DFT results

compound, symmetry, functional, calculated bandgap [eV], observed
Pd3S4Br2, C2/m, DD-r2SCANH with spin-orbit coupling, 1.05, -
ordered AuI0.75Cl0.25, #35, DD-r2SCANH with spin-orbit coupling, 2.32, -
ordered Rb0.5Na0.5VO3, #15, r2SCAN+rVV10, 3.61, -
AlLu3O6, #148, HSE06, 6.09, -
disodium metasilicate, #36, HSE06, 5.78, -
AgAl2NaTe4, #82, HSE06, 2.44, -
Al2As4BeSi, #121, HSE06, 1.79, -
YMn2O5(OH), P21, r2SCAN+rVV10, 2.42, -
O'3-sodium manganese(III) oxide, -, r2SCAN+rVV10, 1.88, -
KCo2TeO6, P6322, r2SCAN+rVV10, 1.57, -
chromic sulfide, #60, r2SCAN, 0.86, Cr2S3 (phase not stated): band gap 0.9 eV
Pd3AgSn8, Pm-3m, r2SCAN, 0.00, -
LaAgCd2Te4, P3m1, HSE06, 1.64, -
As8Li5Zr6, #166, r2SCAN, 0.00, -
P2TiW, #44, PBE, 0.00, -
KLiB2O3F2, R32, HSE06, 7.52, -
H7NSi, #160, HSE06, 6.28, -
H6Sr2Zn, #225, HSE06, 2.29, -
AuF2Li, #132, r2SCAN, 1.07, -
caesium hexafluorobismuthate, #225, HSE06, 5.76, -
PbSn4Te5, #139, HSE06, 0.35, -
Li2ICl, P-4m2, HSE06, 5.07, -
NaV2O4, C2/c, r2SCAN+U, 0.49, -
CrFe, P4/mmm, PBE, 0.00, -
δ-ATH, -, GW (G0W0 from r2SCAN), 9.66, -
K2Li4Te3, I4/mmm, G0W0 with spin-orbit coupling, 4.15, -
Pd2SrTl, #194, PBE, 0.00, -
AtF6Tl, #67, HSE06, 4.37, -
diboron triselenide, #62, HSE06, 2.64, -
Zr2CuZn3, P6/mmm, r2SCAN, 0.00, -
ordered Sr0.5Ca0.5CuO2, #123, r2SCAN+rVV10, 0.15, -
KPdCrF6, F-43m, HSE06, 3.60, -